Calculated properties

- ZnS1−xTex (x = 0.5625)–ZnS0.625Se0.0625Te0.3125 heterointerface, strained to GaAs (001): HSE06 + SOC electron barrier from the first layer into the second -0.220 eV, hole barrier from the first layer into the second 0.377 eV, calculated first layer's gap 1.982 eV, calculated second layer's gap 2.139 eV
- InxAl1−xN (x = 0.1875)–AlxGa1−xN (x = 0.3125) heterointerface, strained to GaN (0001): HSE06 + SOC electron barrier from the first layer into the second 0.038 eV, calculated second layer's gap 3.795 eV
- InxGa1−xSb (x = 0.8125)–InxAl1−xSb (x = 0.9375) heterointerface, strained to InSb (001): HSE06 + SOC (remark: a layer has next to no gap) electron barrier from the first layer into the second 0.126 eV, hole barrier from the first layer into the second 0.068 eV, calculated first layer's gap -0.034 eV, calculated second layer's gap 0.160 eV
- In0.5625Al0.4375As0.3125P0.6875–InxAl1−xAs (x = 0.875) heterointerface, strained to InP (001): HSE06 + SOC electron barrier from the first layer into the second -0.725 eV, hole barrier from the first layer into the second -0.475 eV, calculated first layer's gap 1.800 eV, calculated second layer's gap 0.600 eV
- LaAl0.5Y0.5O3/KNbO3 on KNbO3(001): a dielectric-dependent hybrid + SOC (remark: this method failed a lab check: barrier for electrons) electron barrier from the first layer into the second -3.693 eV
- LaScO3–BaHfxGe1−xO3 (x = 0.75) heterointerface, strained to BaHf0.75Ge0.25O3 (001): a dielectric-dependent hybrid + SOC (remark: this method failed a lab check: barrier for electrons) electron barrier from the first layer into the second -0.545 eV
- MgS0.625Se0.375/MgS0.5Se0.4375Te0.0625 on InP(001): HSE06 + SOC electron barrier from the first layer into the second -0.040 eV, hole barrier from the first layer into the second -0.388 eV, calculated first layer's gap 3.826 eV, calculated second layer's gap 3.398 eV
- In0.125Al0.5Ga0.375As/GaAs on GaAs(001): HSE06 + SOC electron barrier from the first layer into the second -0.310 eV, hole barrier from the first layer into the second -0.239 eV, calculated first layer's gap 1.853 eV, calculated second layer's gap 1.304 eV